Computed values

InGaO₃ [R3c, #161]; AM05; hole mass (harmonic mean over directions): 1.516 m_e